| Crystal | Space group | experiment | Method | Remark | Calculated band gap with SOC [eV] |
|---|---|---|---|---|---|
| Ca8PtIn2 | C2/m | - | DFT (r2SCAN) | - | 0.00 |
| Ag5Te3 | I4/mcm | - | hybrid DFT (HSE06) | - | 0.00 |
| ZrPt6Cu5 | Cmmm | - | DFT (r2SCAN) | - | 0.00 |
| Bi | Cmcm | Bi (phase not stated): band gap 0.8 eV (monolayer, planar honeycomb bonded to SiC(0001), topologically nontrivial gap) | r2SCAN+rVV10 | - | 0.00 |
| Ta2MnCo | Fm-3m | - | DFT (r2SCAN) | - | 0.00 |
| Ti2FeIr2AuAl2 | P-4m2 | - | DFT (r2SCAN) | - | 0.00 |
| RbMn3Sb5 | P6/mmm | - | r2SCAN+rVV10 | - | 0.00 |
| CaAu9Bi2 | P63/mmc | - | DFT (r2SCAN) | - | 0.00 |
| LaPd2Au3 | Imm2 | - | hybrid DFT (HSE06) | - | 0.00 |
| CaHf8S16 | P-3m1 | - | r2SCAN+rVV10 | - | 0.00 |
| VRh2Pt | P4/mmm | - | DFT (r2SCAN) | - | 0.00 |
| Rb3Na2HgF9 | P-3m1 | - | DFT (r2SCAN) | - | 0.00 |
| Sc5HfPd6 | Immm | - | DFT (r2SCAN) | - | 0.00 |
| RaCuOsO5 | C2/c | - | r2SCAN+U | - | 0.00 |
| La3YBi3 | P213 | - | r2SCAN+rVV10 | - | 0.00 |
| RhPd3Pt4 | I4/mmm | - | DFT (r2SCAN) | - | 0.00 |
| Ta5Rh | C2/m | - | DFT (r2SCAN) | - | 0.00 |
| Y4SnTeSe2 | P2/m | - | r2SCAN+rVV10 | - | 0.00 |
| Pd3AgAu4 | C2/m | - | DFT (r2SCAN) | - | 0.00 |
| Sr4AgAu3 | Pmm2 | - | DFT (r2SCAN) | - | 0.00 |
| LaIr | P63/mmc | - | DFT (r2SCAN) | - | 0.00 |
| Hf4Ru12C3 | P4/mmm | - | DFT (r2SCAN) | - | 0.00 |
| TiTeS | C2/m | - | hybrid DFT (HSE06) | - | 0.00 |
| Dy5Au2Sb | I4/mcm | - | DFT (r2SCAN) | 4f levels left out | 0.00 |
| BiPd2Se3 | P-3m1 | - | hybrid DFT (HSE06) | - | 0.00 |
| YbC6 | P63/mmc | band gap 0 eV (a metal, no gap) | DFT (r2SCAN) | - | 0.00 |
| Fe2RhIr | P4/mmm | - | DFT (r2SCAN) | - | 0.00 |
| NaRa4Sb3O12 | Im-3m | - | hybrid DFT (HSE06) | - | 3.31 |
| WPd12Ga3 | P4/mmm | - | DFT (r2SCAN) | - | 0.00 |
| TaVGaC | P-6m2 | - | DFT (r2SCAN) | - | 0.00 |
| Nb6NiSn2 | P-62m | - | DFT (r2SCAN) | - | 0.00 |
| Ta2WTe6 | C2/m | - | hybrid DFT (HSE06) | - | 0.00 |